DFT results

compound, space group, case, functional, remark, result
MnFe8Ni3, Pmmm, at 5 GPa, PBEsol+DMFT, -, maximum long-time d-shell magnetic moment in the paramagnetic phase 3.213 μ_B; largest equal-time local magnetic moment of any d shell 3.456 μ_B
Mn2Ag3, I4/mmm, -, r²SCAN, not the ground state, ρ_calc 8.597 g/cc; average distance from each atom to its closest neighbor 2.773 angstrom; unit-cell parameter a 3.324 angstrom; lattice parameter c 15.16 angstrom; mean distance d_avg of the 10 nearest atoms from the Ag site 2.845 angstrom
In4HgS3, P2/c, -, r²SCAN, -, volume per atom 23.7 Å3/atom
Tl₂Se, P3̄m1, lattice fixed to that of In₂Se, LDA (VWN), doubtful, mean carrier speed at the Fermi energy 7.448 10⁵ m/s